compound; symmetry; method; result
TcKCl3; C2/c; r²SCAN+rVV10; 46 component of the elastic stiffness tensor in Voigt notation 7.5 GPa
YPt5Ge; P4/mmm; r²SCAN; "11 component of the elastic stiffness tensor in Voigt notation 271 GPa; 12 component of the elastic stiffness tensor in Voigt notation 172 GPa; 13 component of the elastic stiffness tensor in Voigt notation 142 GPa; 33 component of the elastic stiffness tensor in Voigt notation 287 GPa; 44 component of the elastic stiffness tensor in Voigt notation 66.5 GPa; 66 component of the elastic stiffness tensor in Voigt notation 111 GPa"
Cu4ZrSc2Ge4; Immm; r²SCAN; "Re(ε) at 633 nm 10; imaginary dielectric function ε2(633 nm) 21"
Ca2LaTaO6; C2/m; r²SCAN + SOC; "valence-band spin splitting 0.00 meV; k-linear spin-splitting coefficient of the valence band 0.00 eV Å; spin-splitting energy ΔE (CB) 0.00 meV; SOC-induced spin-splitting parameter α (conduction band) 0.00 eV Å"
PuNa2Se2S; C2/m; r²SCAN; "electron mass 17° off the a-axis 4.7 m₀; electron effective mass along b 22 m₀; electron effective mass in a direction tilted 17 degrees from the perpendicular to the ab plane 24 m₀"
CuSb2F8; C2/m; r²SCAN+U+rVV10; "computed smallest valence-to-conduction band separation at the same k-point 2.22 eV; bandgap calculated with spin–orbit coupling (SOC) 2.18 eV"
In5Ba2As5; Pnma; r²SCAN+rVV10; "mean net atomic charge of Ba from Bader analysis 1.38 e; mean net atomic charge of In from Bader analysis 0.59 e; mean net atomic charge of As from Bader analysis -1.14 e"
GaNbRh2; I4/mmm; r²SCAN; ⟨ε2^inter⟩ (800–2500 nm) 30
RhNiMo; Imm2; r²SCAN; "44 component of the elastic stiffness tensor in Voigt notation 167 GPa; 55 component of the elastic stiffness tensor in Voigt notation 69.8 GPa; 66 component of the elastic stiffness tensor in Voigt notation 161 GPa"
NiCa3Cl8; R-3m; HSE06; computed smallest valence-to-conduction band separation at the same k-point 4.53 eV
Zr4EuLa3O14; R-3m; r²SCAN; "mean net atomic charge of La from Bader analysis 2.17 e; mean net atomic charge of Eu from Bader analysis 2.10 e; mean net atomic charge of Zr from Bader analysis 2.68 e; mean net atomic charge of O from Bader analysis -1.38 e"
BaMnO2; Pnma; r²SCAN+U; "Ba 5p orbital occupancy per atom 5.9; barium 5p band centre (filled states only, valence band top at zero) -12.03 eV; Mn 3d orbital occupancy per atom 5.2; manganese 3d band centre (filled states only, valence band top at zero) -2.88 eV; O 2p orbital occupancy per atom 5.3; oxygen 2p band centre (filled states only, valence band top at zero) -2.90 eV"